Relaxed structures from a DFT study of a free-standing (100) film of 6 cation layers cut from polar orthorhombic (Pca21) Hf0.5Zr0.5O2; polar axis c, Hf and Zr in alternate planes, 1×2 cell, bare, doped with 1 Y for Hf and 1 interstitial H per 51 Å² cell

They can include metastable forms, forms that only their symmetry keeps from distorting, and reference structures, such as a clean host or a free molecule. Many lattices were held, and may come from another functional. Learned potentials proposed many of the starting structures, and made any amorphous part.

A film (1 H, 11 Hf, 48 O, 1 Y and 12 Zr atoms), relaxed in r2SCAN+rVV10:
73
Lattice="5.0387 0 0 0 10.1229 0 0 0 29.6" pbc="T T F"
O 4.047 0.161 7.035
O 4.037 5.21 7.011
O 1.747 7.767 7.244
O 1.747 2.695 7.273
Zr 0.234 3.932 7.909
Zr 0.252 8.999 7.912
Hf 2.907 1.364 8.202
Hf 2.902 6.425 8.171
O 1.46 0.12 8.808
O 1.443 5.195 8.776
O 4.437 2.476 9.103
O 4.433 7.537 9.077
O 4.06 5.007 9.624
O 4.081 10.068 9.651
O 2.048 2.27 10.03
O 2.046 7.339 9.993
Hf 0.482 6.127 10.537
Hf 0.491 1.055 10.569
Zr 3.249 3.6 10.916
Zr 3.263 8.642 10.907
O 1.707 4.826 11.433
O 1.778 9.931 11.457
O 4.835 2.534 11.873
O 4.844 7.6 11.855
O 4.379 5.125 12.229
O 4.431 0.05 12.297
O 2.446 7.789 12.697
O 2.481 2.79 12.781
Zr 0.781 3.947 13.19
Zr 0.935 9.099 13.257
Hf 3.806 6.628 13.602
Hf 3.71 1.452 13.678
O 2.261 5.178 14.089
O 2.191 0.22 14.181
H 2.899 4.497 14.355
O 0.27 7.63 14.53
O 0.247 2.494 14.584
O 4.755 4.99 14.847
O 4.826 0.007 14.996
O 2.95 7.418 15.32
O 2.889 2.307 15.45
Hf 1.312 1.082 15.973
Y 1.312 6.19 16.034
Zr 4.153 3.582 16.417
Zr 4.065 8.69 16.362
O 2.62 4.756 16.903
O 2.532 9.915 16.884
O 0.643 2.5 17.309
O 0.452 7.642 17.405
O 0.161 0.045 17.728
O 0.163 5.041 17.796
O 3.1 7.711 18.083
O 3.266 2.684 18.155
Zr 1.743 3.974 18.698
Zr 1.677 9.041 18.706
Hf 4.444 6.528 19.039
Hf 4.488 1.43 19.08
O 2.939 0.204 19.613
O 2.931 5.283 19.625
O 0.912 2.554 19.963
O 0.865 7.625 19.976
O 0.541 0.027 20.529
O 0.535 5.097 20.541
O 3.516 2.385 20.824
O 3.477 7.472 20.785
Hf 2.064 1.15 21.431
Hf 2.051 6.211 21.429
Zr 4.718 3.65 21.705
Zr 4.705 8.696 21.696
O 3.223 4.891 22.366
O 3.223 9.942 22.366
O 0.927 2.365 22.585
O 0.905 7.421 22.589
